Mg at the Σ5 (310)[001] symmetric tilt grain boundary in bcc W (substituting for W, 3.15 solute atoms per nm²) was studied in LAK + Landauer transport (remark: the same calculation in r2SCAN missed its lab check on pure metals' clean boundaries; may not be converged), where its excess specific resistance relative to the clean boundary equals 0.78 fΩ m², its resistance-area product equals 2.07 fΩ m², its ⟨R⟩, average electron reflection probability equals 61.3 % and its Landauer G/A equals 0.2967 ×10¹⁵ S/m².
Al at the Σ7(321)[-111] symmetric tilt GB in fcc Ir (substituting for Ir, 3.62 solute atoms per nm²) was studied in PBEsol + Landauer transport (remark: the same calculation in r2SCAN missed its lab check on pure metals' clean boundaries; the solute changed the boundary's structure; may not be converged), where its excess specific resistance relative to the clean boundary equals 0.1 fΩ m², its resistance-area product equals 0.823 fΩ m², its ⟨R⟩, average electron reflection probability equals 62.4 % and its Landauer G/A equals 0.7579 ×10¹⁵ S/m².
Within LDA + Landauer transport, Mn at the Σ5 (001) twist grain boundary in fcc Cu (substituting for Cu, 3.13 solute atoms per nm²) (remark: the same calculation in r2SCAN missed its lab check on pure metals' clean boundaries; what a magnetic solute adds depends strongly on the functional; may not be converged) is found to have an excess specific resistance relative to the clean boundary of 0.125 fΩ m², a resistance-area product of 0.285 fΩ m², a ⟨R⟩, average electron reflection probability of 24.1 % and a Landauer G/A of 0.8430 ×10¹⁵ S/m².
substitutional Sn on Al sites at the Σ3 (111)[1-10] STGB in CsCl-structured RuAl (3.24 solute atoms per nm²) was studied in LAK + Landauer transport (remark: the same calculation in r2SCAN missed its lab check on pure metals' clean boundaries; may not be converged), where its excess specific resistance relative to the clean boundary equals -0.4 fΩ m², its resistance-area product equals 1.13 fΩ m², its ⟨R⟩, average electron reflection probability equals 61.0 % and its Landauer G/A equals 0.5401 ×10¹⁵ S/m².